{"compound": "hexagonal Rb3AgO", "space_group": "P6_3/mmc", "method": "r2SCAN", "bulk modulus [GPa]": 7}
{"compound": "cubic TiO", "space_group": "Pm-3m", "method": "r2SCAN+U", "bulk modulus [GPa]": 194}
{"compound": "pyrite-type OsTe2", "method": "r2SCAN", "bulk modulus [GPa]": 140}
{"compound": "cubic Cu3Mg2AlO8", "space_group": "P4_332", "method": "r2SCAN+U", "bulk modulus [GPa]": 178}